Relaxed structures from a DFT study of one impact of a neutral 25 eV Xe atom on amorphous SiO2 with 1.4 free OH per nm²; incident along the normal, on a line that passes 0.34 Å from O 0.6 Å below the top and 1.46 Å from Si 1.2 Å below the top

They can include metastable forms, forms that only their symmetry keeps from distorting, and reference structures, such as a clean host or a free molecule. Many lattices were held, and may come from another functional. Learned potentials proposed many of the starting structures, and made any amorphous part.

A slab after an impact (16 H, 116 O, 58 Si and 1 Xe atoms), relaxed in r2SCAN with the first 38 atoms held:
191
Lattice="11.8639 12.0409 0 -12.2324 12.0409 0 0 0 24" pbc="T T F"
H -5.553 8.504 2
H 6.495 8.504 2
H 1.397 2.37 2.221
H -0.609 11.547 2.235
H 1.212 14.411 2.221
H -6.341 16.294 2.189
H 5.707 16.294 2.189
H -0.793 23.588 2.235
O 0.269 11.59 2.618
O 0.085 23.631 2.618
O 0.771 2.226 2.933
O 0.587 14.267 2.933
O -4.071 15.686 3.092
O 7.977 15.686 3.092
H -1.415 4.226 3.212
H -1.599 16.267 3.212
Si -5.477 8.685 3.449
Si 6.571 8.685 3.449
Si -5.627 15.999 3.436
Si 6.421 15.999 3.436
O -4.856 10.182 3.744
O 7.192 10.182 3.744
Si -11.461 12.805 3.654
Si 0.587 12.805 3.654
H 2.94 4.14 3.884
H 2.756 16.181 3.884
Si -2.604 3.98 4.027
Si -2.789 16.021 4.027
O -4.499 7.546 4.092
O -6.972 8.57 4.086
O 5.076 8.57 4.086
O -6.291 14.709 4.147
O 5.757 14.709 4.147
O -4.683 19.587 4.092
O -9.996 12.446 4.21
O 2.052 12.446 4.21
O -5.744 17.223 4.481
O 6.304 17.223 4.481
O 8.833 12.149 4.605
O -0.425 0.76 4.697
O -3.198 12.135 4.748
O -0.623 12.788 4.671
O -2.981 5.374 4.823
O -3.164 17.416 4.821
O -2.316 2.631 4.858
O -2.516 14.668 4.857
Si -4.388 6.188 5.014
O -8.177 10.8 4.993
O 3.829 10.767 4.99
Si 7.873 10.909 5.048
Si -4.571 18.227 5.009
Si -4.194 10.886 5.061
Si 9.969 13.158 5.201
Si 4.222 9.247 5.301
Si -7.811 9.269 5.299
Si -2.052 13.179 5.252
Si 2.88 4.291 5.356
Si -8.986 12.124 5.442
Si 3.06 12.113 5.433
Si 2.682 16.364 5.354
O 2.69 17.958 5.53
O 2.871 5.881 5.562
O 2.832 8.449 5.586
O 4.197 13.243 5.645
Si -6.962 14.598 5.63
Si 5.065 14.6 5.613
O 2.655 20.524 5.584
O -7.851 13.254 5.687
O -3.321 9.777 5.9
O 8.818 9.896 5.94
O -5.416 11.455 6.004
O 6.659 11.465 6.013
O -7.967 15.8 5.987
O 4.057 15.796 5.985
O 1.668 3.56 6.189
O 1.451 15.704 6.222
Si 2.635 7.138 6.516
Si 2.456 19.205 6.502
O -4.593 6.44 6.6
O -6.896 9.159 6.647
O -4.785 18.477 6.594
O 5.131 9.154 6.658
O -5.79 14.776 6.736
O 6.241 14.775 6.708
O -9.836 11.927 6.821
O 2.231 11.931 6.822
O 10.204 13.076 6.789
O -1.673 13.199 6.816
O 1.159 6.994 7.197
O 0.99 19.054 7.206
O -2.998 3.243 7.4
O -3.141 15.328 7.399
Si -3.165 9.639 7.521
Si 8.902 9.666 7.558
Si -5.181 11.718 7.597
Si 6.82 11.686 7.626
O -4.166 12.978 7.61
O 3.768 7.195 7.697
Si -4.541 14.561 7.715
Si 7.442 14.579 7.741
O 3.596 19.246 7.672
Si -1.735 2.273 7.825
O -0.374 3.135 7.826
Si 1.231 3.368 7.758
O 7.762 12.986 7.754
Si 1.077 15.487 7.807
Si -1.854 14.41 7.863
O -3.212 8.107 8.027
Si -7.2 8.375 8.046
O -1.816 10.374 8.015
O -0.533 15.328 7.972
O -3.398 20.153 8
Si -4.425 7.016 8.108
Si 4.839 8.366 8.058
O -4.476 10.367 8.149
Si -4.605 19.06 8.095
O 7.563 10.355 8.17
O -2.007 22.394 8.161
Si -10.32 12.448 8.294
Si 1.749 12.454 8.289
O 1.985 2.046 8.373
O 1.787 14.103 8.363
O 1.576 4.757 8.569
O -5.825 7.712 8.588
O 6.225 7.712 8.593
O 0.224 11.988 8.605
O -11.877 12.06 8.62
O -6.369 12.181 8.62
O 1.482 16.87 8.613
Si 1.012 6.299 8.672
O 5.6 12.061 8.655
Si 0.888 18.409 8.708
O -7.844 9.434 9.089
O 4.206 9.41 9.123
O -4.014 5.902 9.218
Si -0.818 10.888 9.188
O -4.874 14.948 9.231
O 7.062 15.055 9.219
O -4.195 17.943 9.201
O -0.488 6.227 9.301
O -2.218 13.721 9.272
O 9.765 13.661 9.251
Si -1.01 22.994 9.289
O -9.337 11.73 9.376
O 2.718 11.732 9.382
O -0.598 18.33 9.36
O 1.777 7.388 9.641
O 0.063 9.608 9.631
O 1.642 19.545 9.633
O -0.055 21.793 9.786
Si -8.509 10.521 10.099
Si 3.498 10.493 10.108
O -4.387 11.882 10.245
O 7.597 11.821 10.344
Si 5.964 12.208 10.287
Si -6.023 12.266 10.253
Si -2.93 12.689 10.323
O -1.756 11.536 10.405
Si 9.039 12.687 10.353
Si 1.068 8.628 10.457
O 10.255 11.581 10.493
Si 0.945 20.743 10.519
Si -3.859 5.74 10.845
Si -4.688 14.741 10.828
Si 7.25 14.773 10.804
Si -4.01 17.783 10.827
Si -0.71 6.358 10.928
O 2.333 9.614 10.937
O 4.775 11.23 10.914
O -7.217 11.284 10.851
O -9.633 9.663 10.995
O -6.006 13.719 11.048
O 5.965 13.7 11.011
Si -0.87 18.468 10.982
O -2.299 6.126 11.224
O -2.468 18.213 11.193
H 7.056 7.604 11.293
O -0.027 7.808 11.409
O -3.406 13.852 11.397
O 8.547 13.909 11.355
O -4.42 16.265 11.352
O 7.485 16.298 11.363
Xe 3.968 4.703 11.491
O -0.143 19.891 11.451
O 0.166 5.171 11.618
O -4.839 6.752 11.646
O -5.028 18.752 11.635
H -4.562 7.674 11.734
O -0.08 17.334 11.833
H -0.493 16.461 11.888
H -0.172 4.729 12.408
